First-principles data

Calculations on an In atom (bonded to 6 O; 3.79 Å from the defect) at an O vacancy (charge 0; the missing O was bonded to 2 Ga and 1 Zn; nearest metals Zn at 1.4 Å, Ga at 1.6 Å, Ga at 2.6 Å, Ga at 3.2 Å and Zn at 3.5 Å) in melt-quenched amorphous InGaZnO₄ (quench rate 3 K/ps) with r2SCAN meta-GGA (remark: such values missed their lab check, which had only other elements; a learned potential made the glass) yield a C_Q (e²qQ/h) of ¹¹⁵In of 167 MHz and a η (EFG) of 0.07.

Calculations on an In atom (bonded to 6 O; 3.99 Å from the defect) at interstitial H (charge -1; as H on metal; nearest metals Zn at 1.7 Å, In at 2.0 Å, In at 2.6 Å, Zn at 3.0 Å and Ga at 3.1 Å) in amorphous In-Ga-Zn-O (In:Ga:Zn = 1:2:1) with r2SCAN meta-GGA (remark: such values missed their lab check, which had only other elements; a learned potential made the glass; usually not the lowest form at this charge) yield a C_Q (e²qQ/h) of ¹¹⁵In of -228 MHz and a η (EFG) of 0.71.

With HSE06 on r²SCAN geometries, we obtain for an In atom (bonded to 6 O; 2.76 Å from the defect) at an O vacancy holding two H (charge +2; as one H on metal and a hydroxyl; the missing O was bonded to 4 In; nearest metals In at 1.9 Å, In at 2.2 Å, In at 2.3 Å, In at 2.5 Å and In at 3.7 Å) in In₂O₃ with an amorphous structure (remark: such values missed their lab check, which had only other elements; a learned potential made the glass; the sign means little, as η is near 1) a C_Q (e²qQ/h) of ¹¹⁵In of -215 MHz.

With r2SCAN meta-GGA, we obtain for an In atom (bonded to 5 O; 3.75 Å from the defect) at an O vacancy (charge +2; the missing O was bonded to 2 In, 1 Ga and 1 Zn; nearest metals Zn at 1.8 Å, Ga at 2.5 Å, In at 2.6 Å, In at 2.7 Å and Zn at 3.5 Å) in amorphous In-Ga-Zn-O (In:Ga:Zn = 4:2:3) (remark: such values missed their lab check, which had only other elements; a learned potential made the glass; the structure isn't a minimum in HSE06) a C_Q (e²qQ/h) of ¹¹⁵In of -145 MHz and a η (EFG) of 0.62.

With r2SCAN meta-GGA, we obtain for an In atom (bonded to 6 O; 3.66 Å from the defect) at interstitial H (charge -1; as H on metal; nearest metals Zn at 1.7 Å, Zn at 1.7 Å, Zn at 2.9 Å, In at 2.9 Å and Zn at 3.1 Å) in amorphous In-Zn-O with In:Zn = 1:3 (remark: such values missed their lab check, which had only other elements; a learned potential made the glass; usually not the lowest form at this charge) a C_Q (e²qQ/h) of ¹¹⁵In of 106 MHz and a η (EFG) of 0.38.

With LAK on r²SCAN geometries, we obtain for an In atom (with a share of the trapped electrons; neighbours O at 2.11, 2.15, 2.42 and 2.63 Å; nearest metal Zn at 2.56 Å; 1.63 Å from the defect) at an O vacancy (charge 0; the missing O was bonded to 1 In and 3 Zn; nearest metals In at 1.6 Å, Zn at 1.8 Å, Zn at 2.3 Å, Zn at 2.4 Å and Ga at 3.6 Å) in amorphous In-Ga-Zn-O (In:Ga:Zn = 1:1:2) (remark: such values missed their lab check, which had only other elements; a learned potential made the glass; the sign means little, as η is near 1) a C_Q (e²qQ/h) of ¹¹⁵In of 347 MHz and a η (EFG) of 0.96.

With HSE06 on r²SCAN geometries, we obtain for an In atom (bonded to 4 O at 2.03 to 2.08 Å) in amorphous In-Ga-Zn-O (In:Ga:Zn = 5:1:6) (defect-free, quenched sample 1) (remark: such values missed their lab check, which had only other elements; a learned potential made the glass) a C_Q (e²qQ/h) of ¹¹⁵In of 308 MHz.

With LAK on r²SCAN geometries, we obtain for an In atom (bonded to 5 O; 3.31 Å from the defect) at interstitial H (charge -1; as H on metal; nearest metals In at 1.9 Å, In at 2.2 Å, In at 2.6 Å, In at 3.2 Å and In at 3.3 Å) in amorphous In-Ga-Zn-O (In:Ga:Zn = 10:1:1) (remark: such values missed their lab check, which had only other elements; a learned potential made the glass; usually not the lowest form at this charge) a C_Q (e²qQ/h) of ¹¹⁵In of -267 MHz.

Calculations on an In atom (bonded to 6 O; 2.53 Å from the defect) at an O vacancy holding two H (charge +2; as one H on metal and a hydroxyl; the missing O was bonded to 2 In and 1 Ga; nearest metals Ga at 1.8 Å, In at 2.2 Å, In at 2.4 Å, Ga at 3.4 Å and Zn at 3.5 Å) in amorphous In-Ga-Zn oxide (In:Ga:Zn = 3:1:2) with HSE06 on r²SCAN geometries (remark: such values missed their lab check, which had only other elements; a learned potential made the glass) yield a C_Q (e²qQ/h) of ¹¹⁵In of 203 MHz.

Calculations on an In atom (bonded to 6 O and 1 H; to 6 O without the defect; 2.30 Å from the defect) at interstitial H (charge -1; as H on metal; nearest metals Ga at 1.7 Å, Ga at 2.2 Å, In at 2.3 Å, In at 2.9 Å and Ga at 3.1 Å) in amorphous In-Ga-O with In:Ga = 1:1 with LAK on r²SCAN geometries (remark: such values missed their lab check, which had only other elements; a learned potential made the glass; usually not the lowest form at this charge; includes a lasting rearrangement of the glass) yield a C_Q (e²qQ/h) of ¹¹⁵In of -185 MHz.

Calculations on an In atom (bonded to 6 O; 2.67 Å from the defect) at interstitial H (charge -1; as a hydroxyl; nearest metals Ga at 2.6 Å, In at 2.6 Å, Ga at 2.6 Å, In at 2.7 Å and Ga at 3.1 Å) in amorphous In-Ga-Zn oxide (In:Ga:Zn = 2:2:1) with HSE06 on r²SCAN geometries (remark: such values missed their lab check, which had only other elements; a learned potential made the glass; it may ionize in a larger cell; metals trap two of the electrons, and in HSE06 such forms are almost never as stable as charge +1) yield a C_Q (e²qQ/h) of ¹¹⁵In of -161 MHz.

With LAK on r²SCAN geometries, we obtain for an In atom (bonded to 6 O; to 5 O without the defect; 2.30 Å from the defect) at an O vacancy (charge +2; the missing O was bonded to 2 In, 1 Ga and 1 Zn; nearest metals Ga at 2.1 Å, In at 2.3 Å, Zn at 2.5 Å, In at 2.7 Å and Ga at 3.6 Å) in amorphous In-Ga-Zn-O (In:Ga:Zn = 1:3:2) (remark: such values missed their lab check, which had only other elements; a learned potential made the glass; includes a lasting rearrangement of the glass; the sign means little, as η is near 1) a C_Q (e²qQ/h) of ¹¹⁵In of -246 MHz.

With r2SCAN meta-GGA, we obtain for an In atom (bonded to 6 O; 3.83 Å from the defect) at interstitial H (charge -1; as a hydroxyl; nearest metals Ga at 2.3 Å, In at 2.6 Å, Ga at 2.7 Å, In at 3.0 Å and Ga at 3.5 Å) in amorphous In-Ga-O with In:Ga = 2:1 (remark: such values missed their lab check, which had only other elements; a learned potential made the glass; it may ionize in a larger cell; metals trap two of the electrons, and in HSE06 such forms are almost never as stable as charge +1; includes a lasting rearrangement of the glass) a C_Q (e²qQ/h) of ¹¹⁵In of -156 MHz and a η (EFG) of 0.65.

With r2SCAN meta-GGA, we obtain for an In atom (bonded to 6 O at 2.07 to 2.44 Å) in amorphous In-Ga-Zn-O (In:Ga:Zn = 2:1:2) (defect-free, quenched sample 1) (remark: such values missed their lab check, which had only other elements; a learned potential made the glass) a C_Q (e²qQ/h) of ¹¹⁵In of -235 MHz and a η (EFG) of 0.48.

Calculations on an In atom (bonded to 5 O; 3.54 Å from the defect) at an O vacancy (charge 0; the missing O was bonded to 2 In and 1 Zn; nearest metals In at 1.3 Å, In at 2.2 Å, Zn at 2.8 Å, Ga at 3.2 Å and In at 3.5 Å) in amorphous In-Ga-Zn-O (In:Ga:Zn = 3:1:1) with LAK on r²SCAN geometries (remark: such values missed their lab check, which had only other elements; a learned potential made the glass; includes a lasting rearrangement of the glass) yield a C_Q (e²qQ/h) of ¹¹⁵In of 251 MHz.

Calculations on an In atom (bonded to 5 O; 3.62 Å from the defect) at interstitial H (charge -1; as a hydroxyl; nearest metals Zn at 2.3 Å, In at 2.6 Å, Ga at 2.7 Å, In at 2.8 Å and Ga at 2.8 Å) in amorphous In-Ga-Zn-O (In:Ga:Zn = 1:1:4) with r2SCAN meta-GGA (remark: such values missed their lab check, which had only other elements; a learned potential made the glass; it may ionize in a larger cell; metals trap two of the electrons, and in HSE06 such forms are almost never as stable as charge +1) yield a C_Q (e²qQ/h) of ¹¹⁵In of 230 MHz and a η (EFG) of 0.13.

With r²SCAN with semicore states, we obtain for an In atom (bonded to 5 O at 2.05 to 2.31 Å) in amorphous In-Ga-Zn-O (In:Ga:Zn = 1:3:6) (defect-free, quenched sample 4) (remark: such values missed their lab check, which had only other elements; a learned potential made the glass) a C_Q (e²qQ/h) of ¹¹⁵In of 354 MHz.

Calculations on an In atom (bonded to 6 O; to 5 O without the defect; 3.88 Å from the defect) at interstitial H (charge +1; as a hydroxyl; nearest metals In at 2.6 Å, In at 2.7 Å, In at 2.8 Å, In at 2.9 Å and In at 3.0 Å) in amorphous In-Ga oxide (In:Ga = 3:1) with r2SCAN meta-GGA (remark: such values missed their lab check, which had only other elements; a learned potential made the glass; includes a lasting rearrangement of the glass) yield a C_Q (e²qQ/h) of ¹¹⁵In of 287 MHz and a η (EFG) of 0.38.